We ran r2SCAN+rVV10 on Ba3Se4I2 in C2/c, #15 and found that its mass per unit volume is 5.05 g/cm³, its energy relative to competing phases is -6 meV/atom and its cohesive energy (E_coh) is 4.07 eV/atom.
When half-Heusler TaCoSb is calculated with DFT-r2SCAN, the mass per unit volume is 11.54 g/cm³, the cohesive energy (E_coh) is 5.16 eV/atom and the density of states at the Fermi level is 0.95 per eV per atom.
We ran DFT-r2SCAN on Hf(AsO4)Cl in P-1, #2 and found that its mass per unit volume is 5.50 g/cm³, its energy relative to competing phases is 36 meV/atom and its cohesive energy (E_coh) is 5.36 eV/atom.
We ran DFT-r2SCAN on K4Mo3Re6O27 in P3m1 and found that its mass per unit volume is 6.59 g/cm³, its energy relative to competing phases is 53 meV/atom, its cohesive energy (E_coh) is 5.51 eV/atom and its density of states at the Fermi level is 0.20 per eV per atom.
When CNCl3 in Pnma, #62 is calculated with r2SCAN+D4, the mass per unit volume is 1.81 g/cm³ and the energy relative to competing phases is 263 meV/atom.
We ran DFT-r2SCAN on LaYCu6S8 in Cm, #8 and found that its mass per unit volume is 4.77 g/cm³, its energy relative to competing phases is 302 meV/atom and its cohesive energy (E_coh) is 4.11 eV/atom.
When Na2HfO3 in P63/mcm, #193 is calculated with DFT-PBE, the mass per unit volume is 5.68 g/cm³, the energy relative to competing phases is 164 meV/atom and the cohesive energy (E_coh) is 5.41 eV/atom.
We ran DFT-r2SCAN on CsRbPtCd in F-43m, #216 and found that its mass per unit volume is 6.08 g/cm³, its energy relative to competing phases is 342 meV/atom, its cohesive energy (E_coh) is 1.90 eV/atom and its density of states at the Fermi level is 0.00 per eV per atom.
We ran r2SCAN+rVV10 on CdCl2 in P63mc, #186 and found that its mass per unit volume is 4.12 g/cm³, its energy relative to competing phases is -134 meV/atom and its cohesive energy (E_coh) is 2.75 eV/atom. Experimentally, CdCl2 (R-3m) has a cohesive energy of 2.57 eV per atom (heats of formation). Experimentally, CdCl2 (rhombohedral, R-3m) has a density of 4.08 g/cm³ (298 K).
When LaAuSn in P-6m2, #187 (no spin) is calculated with DFT-r2SCAN, the mass per unit volume is 9.54 g/cm³, the cohesive energy (E_coh) is 4.45 eV/atom and the density of states at the Fermi level is 0.243 per eV per atom.
When RbKCa2P2 in P4/nmm, #129 is calculated with r2SCAN+rVV10, the mass per unit volume is 2.34 g/cm³ and the cohesive energy (E_coh) is 3.18 eV/atom.
We ran r2SCAN+rVV10 on (Se6S2)(SeCl2)2 in P1, #1 and found that its mass per unit volume is 3.60 g/cm³, its energy relative to competing phases is 68 meV/atom and its cohesive energy (E_coh) is 2.48 eV/atom.
We ran DFT-r2SCAN on RbAgHgTe2 in I-4m2, #119 and found that its mass per unit volume is 6.58 g/cm³, its energy relative to competing phases is 28 meV/atom and its cohesive energy (E_coh) is 2.25 eV/atom.
We ran r2SCAN+rVV10 on antifluorite K2PdCl6 and found that its mass per unit volume is 2.96 g/cm³, its energy relative to competing phases is -118 meV/atom and its cohesive energy (E_coh) is 3.02 eV/atom.
When KAu in Fm-3m, #225 is calculated with DFT-PBE, the mass per unit volume is 4.92 g/cm³ and the cohesive energy (E_coh) is 2.21 eV/atom.
We ran DFT-PBEsol on Rb2Nb3Tc3Te6 in P-6 and found that its mass per unit volume is 6.50 g/cm³.
We ran DFT-r2SCAN on CuReO4 in I-42m, #121 and found that its mass per unit volume is 6.26 g/cm³, its energy relative to competing phases is 60 meV/atom and its cohesive energy (E_coh) is 5.18 eV/atom. Experiment gives CuReO4 (phase not stated) a density of 5.7 g/cm³.
When full-Heusler Co2FeSn is calculated with DFT-r2SCAN, the mass per unit volume is 9.17 g/cm³, the energy relative to competing phases is 59 meV/atom, the cohesive energy (E_coh) is 4.40 eV/atom and the density of states at the Fermi level is 0.14 per eV per atom.
We ran DFT-r2SCAN on Fe2NiPd2Pt3 in Pmmm, #47 and found that its mass per unit volume is 14.33 g/cm³, its energy relative to competing phases is 33 meV/atom, its cohesive energy (E_coh) is 5.13 eV/atom and its density of states at the Fermi level is 0.63 per eV per atom.
We ran DFT-r2SCAN on SrCuSi2O6 in P-1, #2 and found that its mass per unit volume is 3.74 g/cm³, its energy relative to competing phases is 52 meV/atom and its cohesive energy (E_coh) is 5.85 eV/atom.
We ran r2SCAN+rVV10 on ZrNBr in P-3m1, #164 and found that its mass per unit volume is 5.21 g/cm³, its energy relative to competing phases is 9 meV/atom and its cohesive energy (E_coh) is 6.02 eV/atom.
When LiRu2Si2 in I4/mmm, #139 is calculated with DFT-PBE, the mass per unit volume is 5.54 g/cm³, the energy relative to competing phases is 121 meV/atom, the cohesive energy (E_coh) is 5.23 eV/atom and the density of states at the Fermi level is 0.66 per eV per atom.
When KBiTe2 in R-3m, #166 is calculated with DFT-PBE, the mass per unit volume is 5.49 g/cm³, the energy relative to competing phases is -54 meV/atom and the cohesive energy (E_coh) is 2.68 eV/atom.
When Na4SiSe4 in I-42m is calculated with DFT-r2SCAN, the mass per unit volume is 2.89 g/cm³ and the cohesive energy (E_coh) is 3.17 eV/atom.
We ran r2SCAN+U on CoF3 in Cmmm, #65 and found that its mass per unit volume is 3.51 g/cm³ and its energy relative to competing phases is 29 meV/atom. In experiments on CoF3 (phase not stated), the density is 3.88 g/cm³ (hexagonal crystals).
When MgBeCl4 in I-4, #82 is calculated with DFT-PBE, the mass per unit volume is 1.78 g/cm³, the energy relative to competing phases is 43 meV/atom and the cohesive energy (E_coh) is 3.47 eV/atom.
We ran DFT-r2SCAN on SmTlPb2 in I4/mmm, #139 and found that its mass per unit volume is 11.20 g/cm³, its energy relative to competing phases is 35 meV/atom and its density of states at the Fermi level is 0.45 per eV per atom.
When Na2MoO4 in Fd-3m is calculated with DFT-PBE, the mass per unit volume is 3.49 g/cm³, the energy relative to competing phases is -108 meV/atom and the cohesive energy (E_coh) is 5.08 eV/atom. As measured, Na2MoO4 (Fd-3m) has a density of 3.6 g/cm³ (cubic, H1_1 type).
We ran DFT-PBE on HfAl3C3 in P63/mmc, #194 and found that its mass per unit volume is 6.01 g/cm³, its energy relative to competing phases is 39 meV/atom, its cohesive energy (E_coh) is 6.06 eV/atom and its density of states at the Fermi level is 0.13 per eV per atom.
When LuCo2PH in Cmcm, #63 is calculated with DFT-r2SCAN, the mass per unit volume is 9.60 g/cm³, the cohesive energy (E_coh) is 4.60 eV/atom and the density of states at the Fermi level is 0.42 per eV per atom.
When CdSiP2 chalcopyrite is calculated with DFT-r2SCAN, the mass per unit volume is 3.97 g/cm³, the energy relative to competing phases is -114 meV/atom and the cohesive energy (E_coh) is 3.42 eV/atom. In the lab, it shows a density of 3.97 g/cm³ (chalcopyrite, pycnometric).
We ran r2SCAN+rVV10 on KAgBr3 in Pnma, #62 and found that its mass per unit volume is 4.40 g/cm³, its energy relative to competing phases is -23 meV/atom, its cohesive energy (E_coh) is 2.72 eV/atom and its density of states at the Fermi level is 0.26 per eV per atom.